Simulation summary

Compound  Symmetry  System  Theory  Remark  Result
transition state of the gas-phase reaction Si(CH3)2(N(CH3)2)2 + SiH(OSiH3)3 → Si(CH3)2(N(CH3)2)(Si(OSiH3)3) + HN(CH3)2  -  singlet path; second reactant: a molecular model of a hydride; surface modeled: silica  ωB97X-D3(BJ)  -  H···N separation in the nascent bond 1.03 Å; MBO of the forming H–N bond 0.84
gas-phase reaction Ti(nPr)Cl3 → TiCl3 + nPr  -  -  a collision-limit estimate on ωB97M-V//PBE0-D3(BJ)  not checked against measurements; unsure, as CCSD(T) disagrees  log10 k_∞ (s⁻¹), upper bound, 200 °C -2.2; log10 k_∞ (s⁻¹), upper bound, 300 °C 1.6; log10 k_∞ (s⁻¹), upper bound, 400 °C 4.3
Mo (single atom) / free-standing pristine 1L 1T-SnS2  -  -  RPBE on r2SCAN+rVV10 geometries  not checked against measurements; assumes that the spin changes freely  trans-sheet penetration energy barrier measured from the deepest adsorption or binding site 3.29 eV
orthorhombic MoN  Pnma  Si diffusion by exchange with a vacancy, Mo-site substitution plus Mo vacancy, b < c < a cell convention  optB86b-vdW on r2SCAN geometries  not checked against measurements; the perfect host can distort, which makes this less sure; a structure wasn't relaxed in its final electronic state; may not be converged with the cell's size  solute–vacancy binding energy (positive = attractive) 1.21 eV
hydroxylated α-cristobalite SiO2(101) (single silanols, 4.9 OH/nm²)  -  band of the N-H stretch of NH bonded to Hf and N (one mode per cell) at the reacting site after the step O-HfCl3* + N2H4 → O-HfCl2(NHNH2)* + HCl (earlier: HfCl4 binds at O-H and loses Cl as HCl), lateral cell size 1.6 nm²  rev-vdW-DF2  not checked against measurements; the product may have lower forms  infrared intensity I_⊥ (per cell, field perpendicular to the surface plane) 2.7 km/mol
self-standing CeO2(111) film of 5 cationic layers derived from the bulk Fm-3m fluorite structure  -  adsorbate-free  r2SCAN+rVV10  not checked against measurements  avg. bond length of surface O (CN = 3) 2.34 Å; avg. bond length of surface O (CN = 4) 2.34 Å
cubic CaF2  Fm-3m  O_F center  DD-RSH-CAM  this method missed its lab check on levels  zero-phonon energy for hole capture at a centre of charge -1 7.48 eV; E_rel (h⁺ capture at q = -1) 2.03 eV; mean phonon energy of the q → q + 1 hole-capture transition with q = -1 45 meV; lower limit on the Huang–Rhys factor for hole capture by a center of charge -1 44.7; classical NMP hole-capture barrier (initial charge state -1) 3.65 eV; luminescence peak if a centre of charge -1 captures a hole radiatively 5.45 eV
amorphous InGaZnO4  -  O atom (of a hydroxyl; neighbours Zn at 2.05 Å (which has 4 O), Zn at 2.09 Å (5 O), In at 2.28 Å (6 O); H at 0.971 Å; 0.97 Å from the defect) at interstitial H (charge +1; as a hydroxyl; nearest metals Zn at 2.3 Å, Zn at 2.3 Å, Zn at 2.5 Å, In at 2.6 Å and Ga at 2.9 Å), 1 eV broadening, energy scale calibrated to ZnO's measured peak  r2SCAN with half a core hole  such values missed their lab check; a learned potential made the glass  O K-edge XANES onset energy at σ = 0.25 Mb 533.89 eV; centre of gravity of the oxygen K-edge X-ray absorption spectrum over 528–548 eV 539.80 eV; photon energy at the only peak of the oxygen K-edge X-ray absorption spectrum 537.0 eV